Relaxed structures from a DFT study of Sb on Ge's site at the 90° Shockley partial in Ge (Fd-3m)

They can include metastable forms and reference structures, such as a clean host or a free molecule. Learned potentials proposed many of the starting structures, and made any amorphous part.

The defect in the dipole's cell (Ge575Sb, charge +1), relaxed in r2SCAN:
576
Lattice="19.6666 -19.7399 -0.006 21.9507 19.7399 -0.0039 0 0 16.0607" pbc="T T T"
Ge 17.192 -13.555 0.048
Ge 24.106 -13.558 0.039
Ge 19.503 -12.734 0.037
Ge 26.373 -12.69 0.027
Ge 12.459 -10.275 0.035
Ge 14.798 -9.444 -0.001
Ge 32.085 6.06 0.04
Ge 34.418 6.961 0.049
Ge 27.411 9.472 -0.006
Ge 29.753 10.298 0.031
Ge 15.838 12.698 0.032
Ge 22.71 12.749 0.039
Ge 18.104 13.569 0.042
Ge 25.022 13.571 0.049
Ge 21.939 -16.854 0.101
Ge 17.303 -16.015 0.091
Ge 7.799 -6.938 0.057
Ge 10.131 -6.036 0.05
Ge 10.119 -3.514 0.072
Ge 33.176 -3.029 0.107
Ge 5.275 -2.866 0.116
Ge 36.951 2.879 0.101
Ge 9.039 3.029 0.115
Ge 32.097 3.539 0.063
Ge 4.541 3.729 0.101
Ge 18.005 16.021 0.099
Ge 24.919 16.032 0.095
Ge 20.274 16.866 0.104
Ge 39.629 -0.413 0.196
Ge 2.585 0.425 0.204
Ge 4.94 -0.407 0.27
Ge 37.275 0.419 0.262
Ge 32.742 -0.649 0.534
Ge 9.485 0.652 0.549
Ge 30.358 -0.699 1.435
Ge 11.86 0.668 1.491
Ge 25.742 0.415 1.746
Ge 16.443 -0.414 1.762
Ge 23.382 -0.408 1.819
Ge 18.803 0.415 1.823
Ge 28.397 3.687 1.769
Ge 29.776 -10.226 1.934
Ge 32.09 -7.094 1.928
Ge 25.227 -6.992 1.937
Ge 20.664 -6.163 1.939
Ge 27.528 -6.192 1.913
Ge 27.582 -3.754 1.868
Ge 20.77 -3.701 1.897
Ge 13.728 -3.626 1.898
Ge 29.901 -3.07 1.853
Ge 16.131 -2.862 1.89
Ge 23.103 -2.861 1.884
Ge 19.093 2.867 1.887
Ge 26.023 2.866 1.878
Ge 12.306 3.049 1.863
Ge 21.424 3.713 1.896
Ge 14.618 3.755 1.875
Ge 14.678 6.193 1.917
Ge 21.537 6.174 1.94
Ge 28.54 6.163 1.949
Ge 16.977 6.998 1.94
Ge 23.866 7.004 1.948
Ge 10.121 7.1 1.935
Ge 12.433 10.232 1.939
Ge 22.958 -12.731 2.04
Ge 15.976 -10.266 2.01
Ge 22.918 -10.276 1.993
Ge 18.305 -9.451 1.995
Ge 11.292 -9.415 2.043
Ge 25.209 -9.436 1.979
Ge 18.335 -6.986 1.951
Ge 11.304 -6.905 2.046
Ge 34.36 -6.25 2.04
Ge 13.664 -6.111 1.959
Ge 7.85 6.256 2.046
Ge 30.912 6.932 2.032
Ge 16.999 9.443 1.983
Ge 30.92 9.443 2.041
Ge 23.904 9.469 1.995
Ge 19.289 10.287 1.995
Ge 26.233 10.287 2.009
Ge 19.253 12.742 2.043
Ge 18.487 -16.847 2.11
Ge 20.776 -16.016 2.1
Ge 13.681 -13.578 2.065
Ge 20.666 -13.56 2.051
Ge 16.006 -12.739 2.05
Ge 6.586 -6.141 2.07
Ge 34.303 -3.818 2.105
Ge 6.506 -3.666 2.11
Ge 36.524 -2.887 2.112
Ge 8.825 -2.765 2.12
Ge 33.426 2.771 2.083
Ge 5.688 2.897 2.119
Ge 35.735 3.688 2.096
Ge 7.91 3.825 2.111
Ge 26.211 12.76 2.051
Ge 21.545 13.573 2.053
Ge 21.438 16.03 2.103
Ge 23.729 16.86 2.111
Ge 1.473 -0.416 2.205
Ge 40.742 0.43 2.197
Ge 36.168 -0.435 2.296
Ge 6.049 0.446 2.301
Ge 8.429 -0.323 2.486
Ge 33.786 0.329 2.477
Ge 29.254 0.14 3.541
Ge 12.926 -0.31 3.573
Ge 26.826 -0.442 3.738
Ge 15.324 0.426 3.745
Ge 19.92 -0.419 3.837
Ge 22.272 0.428 3.836
Ge 28.63 -9.446 3.944
Ge 28.631 -7.027 3.926
Ge 30.948 -6.33 3.925
Ge 24.112 -6.155 3.94
Ge 30.956 -3.929 3.893
Ge 17.28 -3.696 3.904
Ge 24.206 -3.698 3.896
Ge 19.64 -2.873 3.901
Ge 26.525 -2.887 3.871
Ge 12.558 -2.759 3.897
Sb 29.675 2.763 3.9
Ge 15.666 2.871 3.874
Ge 22.552 2.883 3.901
Ge 17.984 3.698 3.898
Ge 24.908 3.719 3.903
Ge 11.257 3.932 3.895
Ge 18.089 6.157 3.943
Ge 11.262 6.333 3.931
Ge 13.577 7.034 3.93
Ge 13.58 9.452 3.949
Ge 26.373 -12.689 4.043
Ge 19.465 -10.274 4.008
Ge 26.34 -10.256 3.992
Ge 14.805 -9.438 4.014
Ge 21.775 -9.448 3.995
Ge 14.828 -6.956 3.971
Ge 21.802 -6.989 3.953
Ge 17.181 -6.161 3.954
Ge 25.018 6.184 3.953
Ge 20.398 6.998 3.953
Ge 27.37 6.985 3.969
Ge 20.432 9.458 3.997
Ge 27.412 9.47 4.012
Ge 15.869 10.264 3.996
Ge 22.742 10.288 4.009
Ge 29.753 10.298 4.049
Ge 15.838 12.698 4.048
Ge 21.939 -16.854 4.116
Ge 17.301 -16.016 4.11
Ge 17.191 -13.555 4.065
Ge 24.106 -13.558 4.054
Ge 19.502 -12.735 4.053
Ge 12.465 -10.261 4.051
Ge 7.799 -6.938 4.072
Ge 10.132 -6.036 4.066
Ge 10.119 -3.514 4.088
Ge 33.172 -3.019 4.123
Ge 5.275 -2.866 4.131
Ge 36.947 2.878 4.126
Ge 9.039 3.029 4.13
Ge 32.277 3.601 4.099
Ge 4.541 3.73 4.116
Ge 32.098 6.107 4.065
Ge 34.437 6.978 4.068
Ge 22.71 12.749 4.054
Ge 18.104 13.568 4.057
Ge 25.021 13.571 4.064
Ge 18.006 16.021 4.115
Ge 24.919 16.032 4.11
Ge 20.274 16.866 4.12
Ge 39.631 -0.413 4.211
Ge 2.585 0.425 4.219
Ge 4.94 -0.407 4.285
Ge 37.276 0.418 4.28
Ge 32.729 -0.638 4.559
Ge 9.485 0.652 4.564
Ge 30.362 -0.682 5.523
Ge 11.86 0.668 5.506
Ge 16.443 -0.413 5.777
Ge 23.385 -0.407 5.838
Ge 18.803 0.415 5.84
Ge 25.747 0.415 5.785
Ge 29.776 -10.226 5.949
Ge 32.09 -7.094 5.945
Ge 27.529 -6.189 5.93
Ge 20.771 -3.7 5.913
Ge 27.587 -3.749 5.891
Ge 13.728 -3.626 5.913
Ge 29.905 -3.061 5.882
Ge 16.131 -2.862 5.906
Ge 23.103 -2.861 5.902
Ge 19.093 2.867 5.902
Ge 26.028 2.869 5.913
Ge 12.306 3.049 5.878
Ge 21.424 3.713 5.914
Ge 14.618 3.754 5.891
Ge 14.678 6.193 5.933
Ge 15.976 -10.265 6.027
Ge 22.918 -10.275 6.008
Ge 18.306 -9.451 6.011
Ge 25.209 -9.435 5.995
Ge 18.335 -6.986 5.967
Ge 25.228 -6.99 5.953
Ge 20.665 -6.162 5.956
Ge 13.664 -6.11 5.975
Ge 28.401 3.699 6.043
Ge 21.537 6.174 5.956
Ge 28.54 6.175 5.983
Ge 16.977 6.998 5.956
Ge 23.865 7.004 5.969
Ge 10.121 7.1 5.95
Ge 16.999 9.443 5.998
Ge 23.904 9.469 6.012
Ge 12.433 10.232 5.955
Ge 19.289 10.287 6.01
Ge 26.233 10.287 6.026
Ge 18.487 -16.847 6.127
Ge 20.777 -16.016 6.116
Ge 13.683 -13.575 6.089
Ge 20.666 -13.56 6.067
Ge 16.008 -12.737 6.068
Ge 22.959 -12.731 6.056
Ge 11.293 -9.413 6.062
Ge 11.305 -6.904 6.062
Ge 34.359 -6.247 6.054
Ge 6.586 -6.141 6.086
Ge 34.302 -3.815 6.12
Ge 6.506 -3.666 6.125
Ge 36.525 -2.889 6.128
Ge 8.825 -2.765 6.135
Ge 5.688 2.897 6.135
Ge 35.739 3.691 6.128
Ge 7.91 3.825 6.126
Ge 7.85 6.256 6.062
Ge 30.912 6.936 6.07
Ge 30.921 9.446 6.059
Ge 19.253 12.742 6.058
Ge 26.211 12.76 6.066
Ge 21.545 13.573 6.069
Ge 21.439 16.029 6.119
Ge 23.729 16.86 6.127
Ge 1.472 -0.416 6.22
Ge 40.742 0.43 6.212
Ge 33.433 2.774 6.177
Ge 36.172 -0.438 6.312
Ge 6.049 0.446 6.316
Ge 8.429 -0.323 6.501
Ge 33.792 0.323 6.5
Ge 12.926 -0.31 7.589
Ge 29.267 0.314 7.586
Ge 26.871 -0.422 7.763
Ge 15.324 0.426 7.76
Ge 28.631 -7.028 7.942
Ge 30.948 -6.334 7.943
Ge 30.956 -3.934 7.914
Ge 17.28 -3.697 7.92
Ge 24.216 -3.69 7.913
Ge 19.639 -2.873 7.917
Ge 26.535 -2.868 7.889
Ge 12.558 -2.759 7.913
Ge 19.92 -0.419 7.853
Ge 22.272 0.428 7.855
Ge 29.66 2.759 7.946
Ge 15.666 2.871 7.889
Ge 22.549 2.883 7.92
Ge 17.984 3.698 7.914
Ge 24.904 3.715 7.933
Ge 11.257 3.932 7.91
Ge 11.262 6.333 7.946
Ge 13.577 7.034 7.945
Ge 19.466 -10.272 8.024
Ge 26.34 -10.256 8.007
Ge 14.799 -9.444 8.03
Ge 21.777 -9.446 8.011
Ge 28.629 -9.447 7.959
Ge 14.826 -6.96 7.987
Ge 21.805 -6.986 7.968
Ge 17.179 -6.163 7.969
Ge 24.116 -6.148 7.956
Ge 18.089 6.156 7.958
Ge 25.022 6.182 7.971
Ge 20.398 6.998 7.969
Ge 27.372 6.995 8
Ge 13.579 9.452 7.964
Ge 20.432 9.458 8.012
Ge 27.41 9.476 8.034
Ge 15.868 10.265 8.01
Ge 22.742 10.288 8.025
Ge 21.939 -16.854 8.132
Ge 17.304 -16.015 8.129
Ge 17.192 -13.555 8.082
Ge 24.106 -13.558 8.07
Ge 19.503 -12.733 8.069
Ge 26.373 -12.69 8.058
Ge 12.459 -10.274 8.068
Ge 7.799 -6.937 8.088
Ge 10.132 -6.035 8.082
Ge 10.119 -3.513 8.103
Ge 33.171 -3.021 8.14
Ge 5.275 -2.866 8.146
Ge 9.039 3.029 8.145
Ge 32.098 3.539 8.111
Ge 4.541 3.729 8.132
Ge 32.085 6.06 8.086
Ge 34.418 6.962 8.085
Ge 29.753 10.3 8.067
Ge 15.838 12.699 8.062
Ge 22.71 12.749 8.07
Ge 18.104 13.568 8.073
Ge 25.022 13.571 8.08
Ge 18.005 16.02 8.131
Ge 24.919 16.032 8.125
Ge 20.274 16.866 8.135
Ge 39.63 -0.413 8.227
Ge 2.585 0.425 8.234
Ge 36.953 2.879 8.15
Ge 4.94 -0.407 8.3
Ge 37.277 0.419 8.297
Ge 32.725 -0.643 8.576
Ge 9.485 0.652 8.579
Ge 30.347 -0.662 9.514
Ge 11.86 0.668 9.521
Ge 16.442 -0.414 9.792
Ge 25.752 0.424 9.793
Ge 27.53 -6.187 9.944
Ge 20.773 -3.7 9.928
Ge 27.588 -3.748 9.904
Ge 13.728 -3.626 9.928
Ge 29.901 -3.043 9.889
Ge 16.131 -2.862 9.921
Ge 23.105 -2.858 9.916
Ge 23.393 -0.406 9.853
Ge 18.802 0.415 9.855
Ge 19.091 2.867 9.919
Ge 26.069 2.872 9.922
Ge 12.305 3.049 9.893
Ge 28.471 3.643 9.941
Ge 21.421 3.713 9.932
Ge 14.617 3.754 9.905
Ge 14.677 6.193 9.947
Ge 15.974 -10.268 10.042
Ge 22.919 -10.275 10.024
Ge 29.776 -10.227 9.964
Ge 18.304 -9.452 10.026
Ge 25.21 -9.434 10.01
Ge 32.09 -7.096 9.961
Ge 18.335 -6.987 9.982
Ge 25.229 -6.989 9.968
Ge 20.665 -6.162 9.971
Ge 13.663 -6.111 9.99
Ge 28.546 6.13 9.99
Ge 21.538 6.174 9.972
Ge 16.977 6.998 9.97
Ge 23.867 7.003 9.984
Ge 10.121 7.099 9.966
Ge 16.999 9.443 10.013
Ge 23.904 9.469 10.027
Ge 12.434 10.231 9.971
Ge 19.289 10.287 10.025
Ge 26.232 10.291 10.045
Ge 18.489 -16.846 10.144
Ge 20.778 -16.016 10.132
Ge 13.677 -13.582 10.101
Ge 20.667 -13.56 10.083
Ge 16.002 -12.741 10.082
Ge 22.959 -12.73 10.071
Ge 11.29 -9.416 10.076
Ge 11.304 -6.907 10.077
Ge 34.36 -6.248 10.07
Ge 6.586 -6.14 10.101
Ge 34.302 -3.817 10.135
Ge 6.506 -3.666 10.14
Ge 36.523 -2.886 10.142
Ge 5.689 2.897 10.15
Ge 35.709 3.684 10.135
Ge 7.91 3.825 10.141
Ge 7.85 6.256 10.077
Ge 30.905 6.928 10.077
Ge 30.921 9.439 10.074
Ge 19.253 12.742 10.073
Ge 26.21 12.762 10.083
Ge 21.545 13.573 10.084
Ge 21.438 16.03 10.134
Ge 23.729 16.86 10.142
Ge 8.825 -2.765 10.15
Ge 1.473 -0.416 10.236
Ge 40.743 0.43 10.228
Ge 33.391 2.777 10.153
Ge 36.164 -0.435 10.326
Ge 6.049 0.446 10.331
Ge 8.429 -0.323 10.517
Ge 33.784 0.333 10.51
Ge 12.925 -0.31 11.604
Ge 29.276 0.319 11.595
Ge 26.877 -0.418 11.771
Ge 15.323 0.426 11.775
Ge 30.953 -3.925 11.92
Ge 17.28 -3.697 11.935
Ge 24.217 -3.689 11.927
Ge 19.64 -2.873 11.931
Ge 26.536 -2.864 11.902
Ge 12.557 -2.76 11.928
Ge 19.921 -0.419 11.868
Ge 22.273 0.429 11.866
Ge 29.653 2.768 11.925
Ge 15.664 2.871 11.905
Ge 22.558 2.883 11.931
Ge 17.981 3.698 11.928
Ge 24.917 3.712 11.933
Ge 11.257 3.932 11.926
Ge 19.465 -10.273 12.039
Ge 26.34 -10.256 12.022
Ge 14.797 -9.445 12.045
Ge 21.776 -9.446 12.026
Ge 28.63 -9.446 11.974
Ge 14.825 -6.961 12.001
Ge 21.805 -6.986 11.983
Ge 28.632 -7.027 11.956
Ge 30.947 -6.327 11.954
Ge 17.179 -6.163 11.984
Ge 24.116 -6.147 11.97
Ge 18.088 6.157 11.973
Ge 25.026 6.178 11.983
Ge 11.262 6.333 11.961
Ge 13.577 7.032 11.96
Ge 20.397 6.998 11.984
Ge 27.379 6.979 11.999
Ge 13.58 9.45 11.979
Ge 20.431 9.458 12.028
Ge 27.413 9.464 12.043
Ge 15.869 10.264 12.026
Ge 22.741 10.288 12.039
Ge 21.942 -16.854 12.147
Ge 17.295 -16.016 12.14
Ge 17.19 -13.556 12.095
Ge 24.107 -13.558 12.085
Ge 19.501 -12.734 12.083
Ge 26.373 -12.689 12.073
Ge 12.458 -10.277 12.082
Ge 7.799 -6.939 12.103
Ge 10.131 -6.037 12.097
Ge 10.118 -3.514 12.118
Ge 32.091 3.532 12.116
Ge 4.543 3.73 12.147
Ge 32.081 6.054 12.093
Ge 34.413 6.959 12.097
Ge 29.752 10.297 12.079
Ge 15.839 12.697 12.076
Ge 22.71 12.75 12.085
Ge 18.104 13.568 12.087
Ge 25.02 13.574 12.095
Ge 18.005 16.021 12.144
Ge 24.919 16.034 12.141
Ge 20.274 16.867 12.15
Ge 33.171 -3.021 12.154
Ge 5.275 -2.866 12.162
Ge 39.629 -0.412 12.241
Ge 2.585 0.425 12.249
Ge 36.94 2.879 12.156
Ge 9.039 3.029 12.161
Ge 4.94 -0.407 12.316
Ge 37.275 0.419 12.309
Ge 32.726 -0.643 12.586
Ge 9.485 0.652 12.595
Ge 30.349 -0.664 13.521
Ge 11.86 0.668 13.537
Ge 16.442 -0.414 13.807
Ge 25.752 0.423 13.8
Ge 20.772 -3.7 13.942
Ge 27.588 -3.748 13.916
Ge 13.728 -3.627 13.943
Ge 29.901 -3.044 13.902
Ge 16.13 -2.863 13.936
Ge 23.105 -2.858 13.93
Ge 23.392 -0.406 13.866
Ge 18.801 0.415 13.868
Ge 19.091 2.867 13.931
Ge 26.069 2.872 13.93
Ge 12.305 3.049 13.908
Ge 28.472 3.643 13.926
Ge 21.421 3.713 13.939
Ge 14.617 3.754 13.921
Ge 22.919 -10.275 14.038
Ge 29.776 -10.227 13.979
Ge 18.304 -9.452 14.041
Ge 25.21 -9.434 14.025
Ge 32.091 -7.096 13.971
Ge 18.335 -6.987 13.997
Ge 25.229 -6.989 13.982
Ge 20.665 -6.162 13.985
Ge 27.53 -6.187 13.958
Ge 13.663 -6.112 14.004
Ge 28.546 6.129 13.999
Ge 14.677 6.193 13.963
Ge 21.538 6.174 13.985
Ge 16.977 6.998 13.986
Ge 23.867 7.003 13.994
Ge 10.121 7.099 13.981
Ge 16.999 9.443 14.029
Ge 23.904 9.468 14.041
Ge 12.434 10.231 13.984
Ge 19.289 10.287 14.041
Ge 20.778 -16.016 14.145
Ge 13.677 -13.582 14.113
Ge 20.667 -13.56 14.097
Ge 16.002 -12.741 14.096
Ge 22.959 -12.73 14.085
Ge 15.974 -10.268 14.056
Ge 11.29 -9.417 14.089
Ge 11.304 -6.907 14.091
Ge 34.361 -6.25 14.084
Ge 6.586 -6.141 14.115
Ge 34.304 -3.819 14.146
Ge 35.709 3.683 14.148
Ge 7.85 6.256 14.092
Ge 30.905 6.928 14.084
Ge 30.921 9.438 14.087
Ge 26.233 10.289 14.052
Ge 19.253 12.742 14.089
Ge 26.211 12.761 14.095
Ge 21.545 13.573 14.099
Ge 21.438 16.03 14.149
Ge 18.488 -16.846 14.153
Ge 6.506 -3.666 14.155
Ge 36.524 -2.886 14.157
Ge 8.825 -2.765 14.165
Ge 40.741 0.43 14.242
Ge 33.39 2.777 14.159
Ge 5.689 2.897 14.165
Ge 7.91 3.825 14.157
Ge 23.728 16.86 14.157
Ge 1.472 -0.416 14.251
Ge 36.166 -0.435 14.34
Ge 6.049 0.446 14.347
Ge 8.429 -0.323 14.532
Ge 33.786 0.335 14.518
Ge 12.926 -0.31 15.619
Ge 29.268 0.312 15.598
Ge 26.87 -0.423 15.779
Ge 15.324 0.426 15.79
Ge 30.958 -3.935 15.928
Ge 17.279 -3.697 15.949
Ge 24.215 -3.69 15.941
Ge 19.639 -2.874 15.945
Ge 26.534 -2.868 15.914
Ge 12.558 -2.759 15.943
Ge 19.919 -0.419 15.882
Ge 22.27 0.428 15.877
Ge 29.662 2.761 15.904
Ge 15.666 2.871 15.92
Ge 22.548 2.883 15.941
Ge 17.984 3.698 15.944
Ge 24.903 3.715 15.931
Ge 11.257 3.932 15.941
Ge 26.34 -10.256 16.037
Ge 21.776 -9.446 16.04
Ge 28.63 -9.447 15.989
Ge 14.825 -6.96 16.016
Ge 21.805 -6.986 15.998
Ge 28.631 -7.029 15.969
Ge 30.949 -6.335 15.967
Ge 17.179 -6.163 15.999
Ge 24.115 -6.149 15.985
Ge 18.089 6.157 15.988
Ge 25.022 6.181 15.996
Ge 11.262 6.333 15.976
Ge 13.577 7.034 15.975
Ge 20.398 6.998 15.998
Ge 27.373 6.99 16.001
Ge 13.579 9.452 15.994
Ge 20.432 9.458 16.043
Ge 15.869 10.264 16.041
Ge 19.466 -10.273 16.053
Ge 22.742 10.288 16.054
